At the GGA-PBEsol level, Mg3Ga2Al [#72] shows a ΔEf of -0.11 eV atom⁻¹.

According to HLE17, a sheet of CoCl3 [C2/m] (1 layer) has an ionization energy of 9.00 eV.

According to r²SCAN, the point defect Co(Pd) in MgTiPdIn [#99] (doped with 12.5% cobalt) has a near-Fermi-level density of states (DOS, window half-width ≈ 0.4 eV) of 0.687 states/eV per atom.

According to HSE, Cs2RuO2Cl4(101) [#139] (d_slab = 11.6 Å) has a CBM depth below vacuum of 4.01 eV.

At the LDA level, the neutral point defect Ag(Pd) (next to 4 Ag, 2 Bi and 6 Pd) in Pd5Ag2Bi [#12] (32-atom simulation cell, with respect to the elemental phases) (remark: doubtful: it includes the strain energy of another functional's geometry) shows a defect formation enthalpy ΔHf of 0.21 eV.

According to r²SCAN+SOC, a neutral La vacancy in LaHfNbN3 [P21/m] (24-atom cell) has a near-Fermi-level density of states (DOS, window half-width ≈ 0.4 eV) of 0.363 states/eV per atom.

According to GGA-PBEsol, AgSn2InTe4 [#10] has a near-Fermi-level density of states (DOS, window half-width ≈ 0.4 eV) of 0.369 states/eV per atom.

According to r²SCAN, the neutral point defect Sn(i) in CuSnSb [#156] (cell size N_atoms = 27) has a maximum host-atom displacement of 2.064 angstrom.

According to HISS, Cs2RbNbOF5 [I4mm] has a calculated band-gap energy of 0.00 eV.

According to r²SCAN+rVV10, the (11-20) surface of PtAuAg2 [R-3m] (8.4 Å film) (remark: doubtful) has a near-Fermi-level density of states (DOS, window half-width ≈ 0.2 eV) of 0.580 states/eV per atom.

At the GGA-PBEsol level, Y5Te(110) [#123] (d_slab = 5.4 Å) shows a near-Fermi-level density of states (DOS, window half-width ≈ 0.2 eV) of 1.524 states/eV per atom.

At the GGA-PBEsol level, the point defect Zr(La) in LaVO3 [#167] (sublattice concentration 1/6) (remark: not the ground state) shows a cell parameter a of 5.449 angstrom, a unit cell dimension c of 13.54 angstrom, an average distance from the dopant site to its 3 nearest neighbors of 2.091 angstrom and a relative variation of the volume per atom of -0.670 %.